Computed values

amorphous In2O3, 10 non-hydroxyl O atoms (those within 4 Å of the defect) at interstitial H (charge -1; as a hydroxyl; nearest metals In at 2.7 Å, In at 2.7 Å, In at 2.8 Å, In at 3.0 Å and In at 3.1 Å)
functional: r2SCAN
remark: not checked against measurements; a learned potential made the glass; it may ionize in a larger cell; metals trap two of the electrons, and in HSE06 such forms are almost never as stable as charge +1; without the cell's charged background, about 0.2 eV higher per unit of positive charge
average initial-state O 1s core-level binding energy shift relative to the same atoms in the defect-free structure: 0.00 eV

a-In–Ga–Zn–O with cation ratio In:Ga:Zn = 4:2:3, 11 non-hydroxyl O atoms (those within 4 Å of the defect) at interstitial H (charge +1; as a hydroxyl; nearest metals Ga at 2.4 Å, Zn at 2.5 Å, In at 2.5 Å, Zn at 2.7 Å and In at 2.7 Å)
functional: r2SCAN
remark: not checked against measurements; a learned potential made the glass; without the cell's charged background, about 0.2 eV higher per unit of positive charge
average initial-state O 1s core-level binding energy shift relative to the same atoms in the defect-free structure: 0.11 eV

amorphous HfO2 on amorphous InGaZnO4, model's 2 O atoms bonded to three In and one Zn in the amorphous InGaZnO4 in a stack
functional: PBEsol on HSE06 geometries
remark: atoms' shifts narrowly missed their lab check; one small model of the interface
average initial-state O 1s core-level shift relative to the mean binding energy inside the amorphous InGaZnO₄: -0.04 eV
lowest initial-state shift ΔEB of the O 1s level relative to its mean in the interior of the amorphous InGaZnO₄: -0.29 eV
maximum initial-state O 1s core-level shift relative to the mean line inside the amorphous InGaZnO₄: 0.22 eV

amorphous In-Zn oxide (In:Zn = 5:1), 11 O atoms (those within 4 Å of the defect) at an O vacancy holding one H (charge +1; as H on metal; the missing O was bonded to 1 In and 2 Zn; nearest metals In at 1.8 Å, Zn at 2.1 Å, Zn at 2.7 Å, In at 3.6 Å and In at 3.6 Å)
functional: r2SCAN
remark: not checked against measurements; a learned potential made the glass; without the cell's charged background, about 0.2 eV higher per unit of positive charge
average initial-state O 1s core-level binding energy shift relative to the same atoms in the defect-free structure: 0.16 eV